Relaxed structures from a DFT study of the reaction Se (adatom) + Si (top layer) → Se (top layer) + Si (adatom) (an adatom's exchange into the top layer) on clean Si0.75Ge0.25(001)-2×1, strained to the lattice of Si (−1.0%)

They can include metastable forms and reference structures, such as a clean host or a free molecule. Learned potentials proposed many of the starting structures, and made any amorphous part.

A slab (Ge27H32SeSi85), relaxed in r2SCAN+rVV10 with the first 64 atoms held:
145
Lattice="15.3748 0 0 0 15.3748 0 0 0 22.5" pbc="T T F"
H 1.922 0.796 6.033
H 5.766 0.796 6.033
H 9.609 0.796 6.033
H 13.453 0.758 6
H 1.922 3.047 6.033
H 5.766 3.047 6.033
H 9.609 3.047 6.033
H 13.453 3.085 6
H 1.922 4.64 6.033
H 5.766 4.64 6.033
H 9.609 4.602 6
H 13.453 4.602 6
H 1.922 6.891 6.033
H 5.766 6.891 6.033
H 9.609 6.929 6
H 13.453 6.929 6
H 1.922 8.446 6
H 5.766 8.483 6.033
H 9.609 8.483 6.033
H 13.453 8.483 6.033
H 5.766 10.735 6.033
H 9.609 10.735 6.033
H 13.453 10.735 6.033
H 1.922 10.773 6
H 1.922 12.327 6.033
H 5.766 12.327 6.033
H 9.609 12.327 6.033
H 13.453 12.327 6.033
H 1.922 14.579 6.033
H 5.766 14.579 6.033
H 9.609 14.579 6.033
H 13.453 14.579 6.033
Si 1.922 1.922 7.009
Si 5.766 1.922 7.009
Si 9.609 1.922 7.009
Ge 13.453 1.922 7.009
Si 1.922 5.766 7.009
Si 5.766 5.766 7.009
Ge 9.609 5.766 7.009
Ge 13.453 5.766 7.009
Ge 1.922 9.609 7.009
Si 5.766 9.609 7.009
Si 9.609 9.609 7.009
Si 13.453 9.609 7.009
Si 1.922 13.453 7.009
Si 5.766 13.453 7.009
Si 9.609 13.453 7.009
Si 13.453 13.453 7.009
Si 0 1.922 8.391
Ge 3.844 1.922 8.391
Si 7.687 1.922 8.391
Si 11.531 1.922 8.391
Ge 0 5.766 8.391
Si 3.844 5.766 8.391
Si 7.687 5.766 8.391
Si 11.531 5.766 8.391
Si 0 9.609 8.391
Si 3.844 9.609 8.391
Si 7.687 9.609 8.391
Si 11.531 9.609 8.391
Ge 0 13.453 8.391
Ge 3.844 13.453 8.391
Si 7.687 13.453 8.391
Si 11.531 13.453 8.391
Si 7.608 3.844 9.732
Si 11.56 3.842 9.736
Si 7.658 11.532 9.734
Si 11.535 11.531 9.734
Si 7.671 0.002 9.763
Ge 11.585 0 9.795
Si 15.358 0.025 9.776
Si 15.324 3.816 9.776
Si 3.842 3.865 9.766
Si 0.024 7.714 9.77
Si 3.879 7.691 9.759
Ge 7.671 7.684 9.801
Ge 11.583 7.686 9.788
Si 3.842 11.511 9.759
Si 15.349 11.507 9.766
Ge 3.904 15.371 9.843
Ge 9.574 3.84 11.042
Si 9.592 11.524 11.018
Si 1.907 0.008 11.087
Si 9.598 0.001 11.08
Si 1.895 3.838 11.052
Si 1.953 7.696 11.076
Si 9.641 7.68 11.124
Si 1.91 11.53 11.053
Si 5.731 3.84 11.178
Si 13.421 3.808 11.2
Si 5.744 7.694 11.222
Ge 13.429 11.531 11.225
Ge 5.752 11.567 11.213
Si 13.507 0.007 11.251
Ge 13.532 7.712 11.277
Si 5.835 15.356 11.266
Si 1.9 1.927 12.401
Si 9.588 1.91 12.424
Si 1.879 5.752 12.388
Si 9.624 5.756 12.444
Si 1.892 9.629 12.406
Si 9.629 9.632 12.394
Si 9.585 13.432 12.36
Si 1.914 13.455 12.395
Si 13.407 1.92 12.633
Ge 5.757 5.753 12.636
Si 13.497 13.473 12.645
Ge 5.723 1.939 12.659
Ge 13.476 5.703 12.694
Ge 5.801 9.605 12.682
Si 13.466 9.642 12.718
Si 5.782 13.471 12.695
Si 11.417 1.834 13.919
Si 3.717 5.742 13.905
Si 11.439 9.504 13.942
Si 3.738 9.604 13.92
Si 0.113 9.741 13.95
Si 0.102 13.332 13.937
Si 7.813 13.33 13.928
Si 3.738 13.608 13.916
Ge 11.452 13.552 13.922
Si 3.684 1.816 13.95
Ge 0.038 2.023 13.97
Ge 7.76 2.047 14.031
Si 0.143 5.637 13.965
Ge 7.789 5.673 14.03
Si 11.44 5.852 13.968
Si 7.851 9.749 13.961
Si 2.759 3.797 14.71
Si 10.573 3.846 14.734
Si 8.726 7.731 14.702
Si 10.527 11.508 14.696
Si 0.974 15.348 14.697
Si 8.693 15.359 14.671
Ge 2.799 11.601 14.774
Si 0.668 7.694 14.959
Si 2.988 7.676 14.979
Si 10.908 0.028 15.403
Si 10.948 7.691 15.399
Si 8.306 11.552 15.443
Ge 3.26 0.005 15.541
Si 0.569 3.863 15.488
Si 0.51 11.542 15.463
Ge 8.311 3.851 15.691
Se 1.85 7.685 16.968

A slab (Ge27H32SeSi85), relaxed in r2SCAN+rVV10 with the first 64 atoms held:
145
Lattice="15.3748 0 0 0 15.3748 0 0 0 22.5" pbc="T T F"
H 1.922 0.796 6.033
H 5.766 0.796 6.033
H 9.609 0.796 6.033
H 13.453 0.758 6
H 1.922 3.047 6.033
H 5.766 3.047 6.033
H 9.609 3.047 6.033
H 13.453 3.085 6
H 1.922 4.64 6.033
H 5.766 4.64 6.033
H 9.609 4.602 6
H 13.453 4.602 6
H 1.922 6.891 6.033
H 5.766 6.891 6.033
H 9.609 6.929 6
H 13.453 6.929 6
H 1.922 8.446 6
H 5.766 8.483 6.033
H 9.609 8.483 6.033
H 13.453 8.483 6.033
H 5.766 10.735 6.033
H 9.609 10.735 6.033
H 13.453 10.735 6.033
H 1.922 10.773 6
H 1.922 12.327 6.033
H 5.766 12.327 6.033
H 9.609 12.327 6.033
H 13.453 12.327 6.033
H 1.922 14.579 6.033
H 5.766 14.579 6.033
H 9.609 14.579 6.033
H 13.453 14.579 6.033
Si 1.922 1.922 7.009
Si 5.766 1.922 7.009
Si 9.609 1.922 7.009
Ge 13.453 1.922 7.009
Si 1.922 5.766 7.009
Si 5.766 5.766 7.009
Ge 9.609 5.766 7.009
Ge 13.453 5.766 7.009
Ge 1.922 9.609 7.009
Si 5.766 9.609 7.009
Si 9.609 9.609 7.009
Si 13.453 9.609 7.009
Si 1.922 13.453 7.009
Si 5.766 13.453 7.009
Si 9.609 13.453 7.009
Si 13.453 13.453 7.009
Si 0 1.922 8.391
Ge 3.844 1.922 8.391
Si 7.687 1.922 8.391
Si 11.531 1.922 8.391
Ge 0 5.766 8.391
Si 3.844 5.766 8.391
Si 7.687 5.766 8.391
Si 11.531 5.766 8.391
Si 0 9.609 8.391
Si 3.844 9.609 8.391
Si 7.687 9.609 8.391
Si 11.531 9.609 8.391
Ge 0 13.453 8.391
Ge 3.844 13.453 8.391
Si 7.687 13.453 8.391
Si 11.531 13.453 8.391
Si 7.606 3.847 9.74
Si 11.559 3.843 9.74
Si 3.89 7.688 9.745
Si 7.67 11.53 9.748
Si 11.534 11.53 9.744
Ge 3.898 -0.001 9.836
Si 7.671 0.004 9.755
Ge 11.582 0.001 9.796
Si 15.356 0.027 9.771
Si 15.322 3.817 9.776
Si 3.843 3.867 9.773
Si 0.022 7.713 9.761
Ge 7.673 7.68 9.792
Ge 11.576 7.685 9.785
Si 3.843 11.509 9.767
Si 15.343 11.506 9.77
Si 1.962 7.694 11.045
Si 1.904 0.012 11.08
Si 9.591 0 11.076
Si 1.89 3.839 11.056
Ge 9.574 3.841 11.052
Si 9.634 7.676 11.121
Si 1.902 11.531 11.058
Si 9.601 11.522 11.051
Si 13.51 0.011 11.246
Si 13.423 3.811 11.206
Si 5.73 3.85 11.197
Si 5.749 7.677 11.209
Ge 13.429 11.53 11.242
Ge 5.757 11.553 11.227
Si 5.832 15.366 11.246
Ge 13.532 7.71 11.261
Si 1.909 1.925 12.401
Si 9.596 1.905 12.426
Si 1.914 5.769 12.377
Si 1.919 9.61 12.394
Si 9.659 9.61 12.407
Si 9.626 13.448 12.376
Si 1.92 13.462 12.391
Si 9.631 5.76 12.451
Si 13.412 1.922 12.634
Si 13.498 13.489 12.649
Ge 5.733 1.934 12.657
Ge 13.476 5.718 12.69
Ge 5.737 5.766 12.664
Ge 5.749 9.57 12.681
Si 13.463 9.614 12.718
Si 5.763 13.487 12.669
Si 3.695 1.828 13.945
Si 11.422 1.837 13.923
Si 3.694 5.877 13.94
Si 11.44 9.49 13.946
Si 7.818 9.598 13.92
Si 0.115 9.722 13.944
Si 0.109 13.336 13.928
Si 7.794 13.467 13.895
Si 3.739 13.604 13.911
Ge 11.46 13.586 13.927
Ge 0.048 2.026 13.966
Ge 7.768 2.057 14.038
Si 0.15 5.65 13.959
Ge 7.79 5.662 14.041
Si 11.445 5.861 13.98
Si 3.704 9.454 13.954
Si 8.764 0.043 14.707
Si 2.827 3.853 14.677
Si 10.573 3.851 14.724
Si 1.001 7.694 14.681
Si 8.796 7.667 14.74
Ge 2.874 11.539 14.731
Si 0.978 15.349 14.702
Si 8.543 11.541 14.975
Si 10.854 11.52 14.969
Si 10.971 0.047 15.443
Si 3.21 7.668 15.426
Si 11.009 7.69 15.44
Si 0.577 11.536 15.423
Ge 3.265 0.009 15.541
Si 0.63 3.869 15.46
Ge 8.323 3.849 15.695
Se 9.671 11.537 16.976

A slab (Ge27H32SeSi85), relaxed in r2SCAN+rVV10 with the first 64 atoms held:
145
Lattice="15.3748 0 0 0 15.3748 0 0 0 22.5" pbc="T T F"
H 1.922 0.796 6.033
H 5.766 0.796 6.033
H 9.609 0.796 6.033
H 13.453 0.758 6
H 1.922 3.047 6.033
H 5.766 3.047 6.033
H 9.609 3.047 6.033
H 13.453 3.085 6
H 1.922 4.64 6.033
H 5.766 4.64 6.033
H 9.609 4.602 6
H 13.453 4.602 6
H 1.922 6.891 6.033
H 5.766 6.891 6.033
H 9.609 6.929 6
H 13.453 6.929 6
H 1.922 8.446 6
H 5.766 8.483 6.033
H 9.609 8.483 6.033
H 13.453 8.483 6.033
H 5.766 10.735 6.033
H 9.609 10.735 6.033
H 13.453 10.735 6.033
H 1.922 10.773 6
H 1.922 12.327 6.033
H 5.766 12.327 6.033
H 9.609 12.327 6.033
H 13.453 12.327 6.033
H 1.922 14.579 6.033
H 5.766 14.579 6.033
H 9.609 14.579 6.033
H 13.453 14.579 6.033
Si 1.922 1.922 7.009
Si 5.766 1.922 7.009
Si 9.609 1.922 7.009
Ge 13.453 1.922 7.009
Si 1.922 5.766 7.009
Si 5.766 5.766 7.009
Ge 9.609 5.766 7.009
Ge 13.453 5.766 7.009
Ge 1.922 9.609 7.009
Si 5.766 9.609 7.009
Si 9.609 9.609 7.009
Si 13.453 9.609 7.009
Si 1.922 13.453 7.009
Si 5.766 13.453 7.009
Si 9.609 13.453 7.009
Si 13.453 13.453 7.009
Si 0 1.922 8.391
Ge 3.844 1.922 8.391
Si 7.687 1.922 8.391
Si 11.531 1.922 8.391
Ge 0 5.766 8.391
Si 3.844 5.766 8.391
Si 7.687 5.766 8.391
Si 11.531 5.766 8.391
Si 0 9.609 8.391
Si 3.844 9.609 8.391
Si 7.687 9.609 8.391
Si 11.531 9.609 8.391
Ge 0 13.453 8.391
Ge 3.844 13.453 8.391
Si 7.687 13.453 8.391
Si 11.531 13.453 8.391
Si 7.648 3.846 9.737
Si 11.6 3.841 9.733
Si 7.696 11.531 9.734
Si 11.567 11.534 9.735
Si 7.632 0.002 9.761
Ge 11.551 -0.001 9.797
Si 15.325 0.025 9.783
Si 15.358 3.815 9.771
Si 3.882 3.867 9.77
Si 3.85 7.691 9.755
Ge 7.617 7.684 9.797
Ge 11.529 7.689 9.785
Si 15.371 7.715 9.774
Si 0.009 11.508 9.756
Si 3.884 11.508 9.762
Ge 3.854 15.369 9.85
Si 1.933 3.839 11.045
Ge 9.63 3.848 11.044
Si 1.946 11.521 11.04
Si 9.635 11.532 11.025
Si 9.553 -0.001 11.073
Si 1.922 7.695 11.075
Si 9.574 7.695 11.115
Si 1.855 15.371 11.114
Si 5.783 3.847 11.188
Si 13.468 3.801 11.198
Si 5.693 7.689 11.236
Ge 5.808 11.55 11.221
Ge 13.479 11.545 11.214
Si 13.464 0.01 11.259
Ge 13.477 7.716 11.26
Si 5.784 15.35 11.261
Si 1.909 1.938 12.405
Si 9.612 1.907 12.412
Si 1.934 5.75 12.384
Si 9.627 5.777 12.433
Si 1.961 9.629 12.399
Si 9.625 9.638 12.397
Si 1.935 13.421 12.408
Si 9.603 13.441 12.367
Ge 5.729 1.935 12.656
Si 13.415 1.926 12.65
Ge 5.712 5.747 12.661
Ge 13.434 5.711 12.67
Ge 5.762 9.597 12.705
Si 13.434 9.647 12.69
Si 5.795 13.466 12.686
Si 13.508 13.475 12.652
Si 11.424 2.048 13.94
Si 3.697 2.077 13.947
Si 3.679 5.638 13.949
Si 0.112 5.744 13.913
Si 0.092 9.648 13.894
Si 11.425 9.73 13.943
Si 3.768 13.318 13.921
Ge 11.468 13.352 13.931
Si 7.823 13.532 13.931
Ge 0.055 1.818 13.988
Ge 7.784 1.782 13.992
Si 11.415 5.641 13.982
Ge 7.781 5.908 13.991
Si 7.83 9.507 13.957
Si 3.712 9.728 13.967
Si 0.117 13.55 13.956
Si 10.54 0.022 14.676
Si 10.565 7.694 14.683
Si 8.71 11.519 14.675
Si 1.058 11.586 14.73
Ge 2.872 15.364 14.725
Si 1.075 3.807 14.752
Ge 8.719 3.843 14.849
Si 0.824 7.702 14.96
Si 3.144 7.686 14.957
Si 10.926 11.515 15.447
Si 8.338 15.299 15.444
Si 11.04 3.831 15.48
Si 3.286 3.853 15.465
Si 8.365 7.749 15.452
Si 0.584 15.33 15.462
Ge 3.333 11.542 15.573
Se 1.948 7.694 16.958

A slab (Ge27H32SeSi85), relaxed in r2SCAN+rVV10 with the first 64 atoms held:
145
Lattice="15.3748 0 0 0 15.3748 0 0 0 22.5" pbc="T T F"
H 1.922 0.796 6.033
H 5.766 0.796 6.033
H 9.609 0.796 6.033
H 13.453 0.758 6
H 1.922 3.047 6.033
H 5.766 3.047 6.033
H 9.609 3.047 6.033
H 13.453 3.085 6
H 1.922 4.64 6.033
H 5.766 4.64 6.033
H 9.609 4.602 6
H 13.453 4.602 6
H 1.922 6.891 6.033
H 5.766 6.891 6.033
H 9.609 6.929 6
H 13.453 6.929 6
H 1.922 8.446 6
H 5.766 8.483 6.033
H 9.609 8.483 6.033
H 13.453 8.483 6.033
H 5.766 10.735 6.033
H 9.609 10.735 6.033
H 13.453 10.735 6.033
H 1.922 10.773 6
H 1.922 12.327 6.033
H 5.766 12.327 6.033
H 9.609 12.327 6.033
H 13.453 12.327 6.033
H 1.922 14.579 6.033
H 5.766 14.579 6.033
H 9.609 14.579 6.033
H 13.453 14.579 6.033
Si 1.922 1.922 7.009
Si 5.766 1.922 7.009
Si 9.609 1.922 7.009
Ge 13.453 1.922 7.009
Si 1.922 5.766 7.009
Si 5.766 5.766 7.009
Ge 9.609 5.766 7.009
Ge 13.453 5.766 7.009
Ge 1.922 9.609 7.009
Si 5.766 9.609 7.009
Si 9.609 9.609 7.009
Si 13.453 9.609 7.009
Si 1.922 13.453 7.009
Si 5.766 13.453 7.009
Si 9.609 13.453 7.009
Si 13.453 13.453 7.009
Si 0 1.922 8.391
Ge 3.844 1.922 8.391
Si 7.687 1.922 8.391
Si 11.531 1.922 8.391
Ge 0 5.766 8.391
Si 3.844 5.766 8.391
Si 7.687 5.766 8.391
Si 11.531 5.766 8.391
Si 0 9.609 8.391
Si 3.844 9.609 8.391
Si 7.687 9.609 8.391
Si 11.531 9.609 8.391
Ge 0 13.453 8.391
Ge 3.844 13.453 8.391
Si 7.687 13.453 8.391
Si 11.531 13.453 8.391
Si 7.651 3.847 9.742
Si 11.604 3.844 9.74
Si 3.851 7.69 9.749
Si 7.696 11.53 9.743
Si 11.556 11.532 9.747
Si 7.635 0.003 9.761
Ge 11.55 0.002 9.79
Si 15.328 0.027 9.777
Si 15.357 3.817 9.777
Si 3.886 3.868 9.768
Ge 7.624 7.683 9.795
Ge 11.531 7.685 9.776
Si 15.361 7.712 9.762
Si 0.009 11.506 9.763
Si 3.891 11.508 9.764
Ge 3.855 15.371 9.846
Si 1.94 3.841 11.044
Si 1.954 11.519 11.043
Si 9.559 -0.001 11.071
Ge 9.634 3.849 11.053
Si 1.913 7.696 11.05
Si 9.585 7.689 11.11
Si 9.625 11.53 11.054
Si 1.857 15.373 11.107
Si 13.464 0.021 11.242
Si 13.47 3.812 11.216
Si 5.782 3.85 11.193
Si 5.693 7.688 11.223
Ge 13.473 7.701 11.247
Ge 5.808 11.549 11.238
Ge 13.475 11.535 11.224
Si 5.782 15.355 11.255
Si 1.904 1.938 12.4
Si 9.608 1.903 12.416
Si 1.903 5.764 12.371
Si 9.627 5.78 12.441
Si 1.931 9.614 12.394
Si 9.594 9.616 12.403
Si 1.93 13.425 12.4
Si 9.565 13.455 12.38
Si 13.409 1.924 12.65
Si 13.522 13.489 12.627
Ge 5.725 1.938 12.655
Ge 13.455 5.724 12.698
Ge 5.711 5.76 12.659
Ge 5.77 9.57 12.707
Si 13.482 9.617 12.685
Si 5.791 13.482 12.69
Si 3.69 2.08 13.942
Si 11.419 2.057 13.948
Si 3.673 5.652 13.943
Si 0.136 5.875 13.947
Si 0.116 9.512 13.931
Si 11.454 9.586 13.898
Si 3.76 13.321 13.911
Si 0.115 13.544 13.943
Ge 11.483 13.482 13.896
Si 7.81 13.559 13.941
Ge 0.05 1.832 13.978
Ge 7.777 1.792 13.995
Si 11.418 5.629 13.995
Ge 7.776 5.915 14.002
Si 7.837 9.497 13.96
Si 3.714 9.707 13.962
Si 10.475 0.077 14.709
Si 1.017 3.865 14.723
Si 10.502 7.633 14.723
Si 2.816 7.69 14.677
Si 0.987 11.531 14.695
Ge 2.866 15.366 14.727
Ge 8.718 3.849 14.844
Si 8.377 11.535 14.959
Si 10.688 11.514 14.969
Si 3.236 3.862 15.445
Si 0.604 7.699 15.397
Si 11.038 3.829 15.492
Si 8.311 7.753 15.489
Ge 3.275 11.536 15.544
Si 0.576 15.333 15.452
Si 8.282 15.315 15.476
Se 9.568 11.535 16.968

A slab (Ge27H32SeSi85), relaxed in r2SCAN+rVV10 with the first 64 atoms held:
145
Lattice="15.3748 0 0 0 15.3748 0 0 0 22.5" pbc="T T F"
H 1.922 0.796 6.033
H 5.766 0.796 6.033
H 9.609 0.796 6.033
H 13.453 0.758 6
H 1.922 3.047 6.033
H 5.766 3.047 6.033
H 9.609 3.047 6.033
H 13.453 3.085 6
H 1.922 4.64 6.033
H 5.766 4.64 6.033
H 9.609 4.602 6
H 13.453 4.602 6
H 1.922 6.891 6.033
H 5.766 6.891 6.033
H 9.609 6.929 6
H 13.453 6.929 6
H 1.922 8.446 6
H 5.766 8.483 6.033
H 9.609 8.483 6.033
H 13.453 8.483 6.033
H 5.766 10.735 6.033
H 9.609 10.735 6.033
H 13.453 10.735 6.033
H 1.922 10.773 6
H 1.922 12.327 6.033
H 5.766 12.327 6.033
H 9.609 12.327 6.033
H 13.453 12.327 6.033
H 1.922 14.579 6.033
H 5.766 14.579 6.033
H 9.609 14.579 6.033
H 13.453 14.579 6.033
Si 1.922 1.922 7.009
Si 5.766 1.922 7.009
Si 9.609 1.922 7.009
Ge 13.453 1.922 7.009
Si 1.922 5.766 7.009
Si 5.766 5.766 7.009
Ge 9.609 5.766 7.009
Ge 13.453 5.766 7.009
Ge 1.922 9.609 7.009
Si 5.766 9.609 7.009
Si 9.609 9.609 7.009
Si 13.453 9.609 7.009
Si 1.922 13.453 7.009
Si 5.766 13.453 7.009
Si 9.609 13.453 7.009
Si 13.453 13.453 7.009
Si 0 1.922 8.391
Ge 3.844 1.922 8.391
Si 7.687 1.922 8.391
Si 11.531 1.922 8.391
Ge 0 5.766 8.391
Si 3.844 5.766 8.391
Si 7.687 5.766 8.391
Si 11.531 5.766 8.391
Si 0 9.609 8.391
Si 3.844 9.609 8.391
Si 7.687 9.609 8.391
Si 11.531 9.609 8.391
Ge 0 13.453 8.391
Ge 3.844 13.453 8.391
Si 7.687 13.453 8.391
Si 11.531 13.453 8.391
Si 7.648 3.844 9.735
Si 11.602 3.842 9.738
Si 7.696 11.531 9.734
Si 11.569 11.532 9.74
Si 7.634 0.002 9.763
Ge 11.547 -0.001 9.796
Si 15.324 0.025 9.781
Si 15.358 3.815 9.773
Si 3.88 3.865 9.764
Si 3.851 7.691 9.753
Ge 7.64 7.685 9.802
Ge 11.528 7.688 9.786
Si 15.35 7.716 9.77
Si 0.008 11.507 9.759
Si 3.88 11.511 9.756
Ge 3.857 15.37 9.85
Si 1.938 3.837 11.045
Ge 9.625 3.848 11.044
Si 1.95 11.522 11.042
Si 9.632 11.528 11.028
Si 1.909 7.697 11.051
Si 9.589 7.691 11.142
Si 1.856 15.371 11.108
Si 9.552 15.372 11.08
Si 5.777 3.839 11.179
Si 13.475 3.81 11.207
Si 5.705 7.687 11.221
Ge 13.485 11.537 11.224
Ge 5.799 11.562 11.21
Si 13.461 0.012 11.254
Ge 13.465 7.716 11.272
Si 5.787 15.351 11.266
Si 1.908 1.934 12.402
Si 9.617 1.909 12.416
Si 1.904 5.763 12.367
Si 9.657 5.759 12.444
Si 1.923 9.617 12.392
Si 9.657 9.645 12.409
Si 1.932 13.424 12.403
Si 9.606 13.437 12.371
Si 13.415 1.925 12.645
Ge 5.696 5.747 12.639
Si 13.505 13.48 12.646
Ge 5.731 1.938 12.662
Ge 13.461 5.711 12.693
Ge 5.736 9.598 12.676
Si 13.452 9.647 12.712
Si 5.796 13.464 12.692
Si 11.431 2.046 13.946
Si 3.694 2.081 13.944
Si 3.67 5.652 13.939
Si 0.137 5.874 13.941
Si 0.105 9.518 13.928
Si 7.801 9.635 13.919
Si 3.763 13.319 13.915
Ge 11.472 13.361 13.936
Si 0.114 13.541 13.944
Si 7.827 13.542 13.941
Ge 0.054 1.832 13.98
Ge 7.788 1.772 14
Si 11.428 5.636 13.979
Ge 7.763 5.765 13.969
Si 3.7 9.714 13.964
Si 11.435 9.74 13.95
Si 10.537 0.026 14.682
Si 1.019 3.867 14.719
Si 2.815 7.69 14.673
Si 0.986 11.529 14.696
Si 8.771 11.573 14.706
Ge 2.876 15.367 14.729
Ge 8.79 3.781 14.886
Si 8.575 7.733 15.001
Si 10.892 7.697 14.965
Si 3.238 3.864 15.442
Si 0.602 7.701 15.394
Si 0.587 15.33 15.448
Si 11.104 3.833 15.497
Ge 3.273 11.539 15.548
Si 10.978 11.523 15.468
Si 8.33 15.299 15.459
Se 9.717 7.742 16.983

A slab (Ge27H32SeSi85), relaxed in r2SCAN+rVV10 with the first 64 atoms held:
145
Lattice="15.3748 0 0 0 15.3748 0 0 0 22.5" pbc="T T F"
H 1.922 0.796 6.033
H 5.766 0.796 6.033
H 9.609 0.796 6.033
H 13.453 0.758 6
H 1.922 3.047 6.033
H 5.766 3.047 6.033
H 9.609 3.047 6.033
H 13.453 3.085 6
H 1.922 4.64 6.033
H 5.766 4.64 6.033
H 9.609 4.602 6
H 13.453 4.602 6
H 1.922 6.891 6.033
H 5.766 6.891 6.033
H 9.609 6.929 6
H 13.453 6.929 6
H 1.922 8.446 6
H 5.766 8.483 6.033
H 9.609 8.483 6.033
H 13.453 8.483 6.033
H 5.766 10.735 6.033
H 9.609 10.735 6.033
H 13.453 10.735 6.033
H 1.922 10.773 6
H 1.922 12.327 6.033
H 5.766 12.327 6.033
H 9.609 12.327 6.033
H 13.453 12.327 6.033
H 1.922 14.579 6.033
H 5.766 14.579 6.033
H 9.609 14.579 6.033
H 13.453 14.579 6.033
Si 1.922 1.922 7.009
Si 5.766 1.922 7.009
Si 9.609 1.922 7.009
Ge 13.453 1.922 7.009
Si 1.922 5.766 7.009
Si 5.766 5.766 7.009
Ge 9.609 5.766 7.009
Ge 13.453 5.766 7.009
Ge 1.922 9.609 7.009
Si 5.766 9.609 7.009
Si 9.609 9.609 7.009
Si 13.453 9.609 7.009
Si 1.922 13.453 7.009
Si 5.766 13.453 7.009
Si 9.609 13.453 7.009
Si 13.453 13.453 7.009
Si 0 1.922 8.391
Ge 3.844 1.922 8.391
Si 7.687 1.922 8.391
Si 11.531 1.922 8.391
Ge 0 5.766 8.391
Si 3.844 5.766 8.391
Si 7.687 5.766 8.391
Si 11.531 5.766 8.391
Si 0 9.609 8.391
Si 3.844 9.609 8.391
Si 7.687 9.609 8.391
Si 11.531 9.609 8.391
Ge 0 13.453 8.391
Ge 3.844 13.453 8.391
Si 7.687 13.453 8.391
Si 11.531 13.453 8.391
Si 11.588 3.841 9.736
Si 7.616 3.861 9.722
Si 7.61 15.359 9.736
Si 15.332 0.015 9.765
Si 15.367 3.828 9.762
Si 3.872 3.871 9.761
Si 3.871 7.69 9.76
Ge 7.661 7.675 9.825
Ge 11.53 7.686 9.796
Si 15.354 7.712 9.775
Si 0.003 11.507 9.767
Si 3.883 11.506 9.754
Si 7.719 11.542 9.758
Si 11.567 11.541 9.754
Ge 3.848 15.369 9.845
Ge 11.552 15.37 9.785
Si 1.935 3.84 11.047
Ge 9.588 3.917 11.016
Si 1.92 7.696 11.046
Si 1.953 11.515 11.04
Si 9.531 15.341 11.019
Si 9.654 11.565 11.094
Si 1.85 15.372 11.106
Si 13.482 3.845 11.176
Si 5.754 3.87 11.181
Si 5.721 7.668 11.246
Si 9.615 7.659 11.192
Ge 5.803 11.529 11.211
Ge 13.478 11.538 11.248
Si 5.779 15.356 11.248
Si 13.478 15.365 11.226
Ge 13.465 7.704 11.283
Si 9.474 1.906 12.241
Si 1.88 1.934 12.404
Si 1.918 5.767 12.371
Si 1.937 9.612 12.393
Si 9.663 9.639 12.433
Si 1.935 13.422 12.393
Si 13.467 1.939 12.537
Si 9.681 13.52 12.466
Ge 5.691 1.945 12.62
Si 9.647 5.736 12.556
Si 5.749 13.456 12.647
Ge 5.774 5.749 12.701
Ge 13.449 5.706 12.728
Ge 5.778 9.58 12.708
Si 13.466 9.631 12.725
Si 13.512 13.487 12.674
Si 11.362 1.946 13.516
Si 3.677 2.083 13.929
Si 3.7 5.647 13.932
Si 0.148 5.875 13.936
Si 0.123 9.515 13.935
Si 3.751 13.317 13.917
Si 7.75 13.428 13.922
Si 0.13 13.542 13.94
Ge 0.023 1.832 13.988
Ge 7.723 2.103 13.96
Si 7.85 9.519 13.973
Si 3.719 9.704 13.964
Si 11.454 9.707 13.977
Si 11.47 5.565 14.139
Ge 7.829 5.675 14.088
Ge 11.531 13.466 14.077
Si 8.613 0.058 14.642
Si 1.013 3.863 14.714
Si 2.833 7.678 14.673
Si 10.602 7.656 14.75
Si 1.001 11.529 14.697
Si 8.8 11.506 14.698
Ge 2.865 15.373 14.723
Si 10.954 0.274 15.049
Si 10.683 3.482 15.135
Si 8.394 7.685 15.334
Si 3.233 3.86 15.431
Si 0.618 7.695 15.394
Ge 3.287 11.531 15.547
Si 10.99 11.526 15.461
Si 0.574 15.33 15.452
Ge 8.27 3.801 15.696
Se 11.426 1.822 16.764
